Crystal; Space group; Functional; Result
CaPd2Pt3; P6/mmm, No. 191; r2SCAN; "quadrupole coupling size (Pd) 39.8 MHz; highest NQR line (Pd) 11.9 MHz; field gradient Vzz (Pt) -11.8 ×10²¹ V/m²; field gradient's asymmetry (Pt) 0.75"
Cu2AuAlSe4; I-42m; r2SCAN; "quadrupole coupling size (Au) 48.4 MHz; highest NQR line (Au) 24.2 MHz"
Sc3IrPd2Sn3; P-62m, No. 189; r2SCAN; "quadrupole coupling size (Ir) 522 MHz; highest NQR line (Ir) 261 MHz"
CaIrAl6; P4/mmm, No. 123; r2SCAN; "quadrupole coupling size (Ir) 127 MHz; highest NQR line (Ir) 63.6 MHz"
RbCoUS3; Cmcm; r2SCAN; "quadrupole coupling size (Co) 45.6 MHz; highest NQR line (Co) 9.78 MHz"
GdOsB4; Pbam, No. 55; r2SCAN; "quadrupole coupling size (Os) 155 MHz; highest NQR line (Os) 79.7 MHz"
Co2PaOsO8; Cmmm, No. 65; r2SCAN+U; "quadrupole coupling size (Os) 140 MHz; highest NQR line (Os) 71.2 MHz"
Cs3KAu2H6; P-3m1, No. 164; r2SCAN+rVV10; "quadrupole coupling size (Au) 1292 MHz; highest NQR line (Au) 646 MHz"
Cs2AuI6Br; I4/mmm, No. 139; r2SCAN+rVV10; "quadrupole coupling size (Au) 152 MHz; highest NQR line (Au) 75.9 MHz"
La2Ni15Au2; R-3m, No. 166; r2SCAN; "quadrupole coupling size (Au) 208 MHz; highest NQR line (Au) 104 MHz"
Ti3Cu2Au2; I4/mmm, No. 139; r2SCAN; "quadrupole coupling size (Au) 224 MHz; highest NQR line (Au) 112 MHz"
Gd2IrPb; P4/mmm; r2SCAN; "quadrupole coupling size (Ir) 96.3 MHz; highest NQR line (Ir) 48.1 MHz"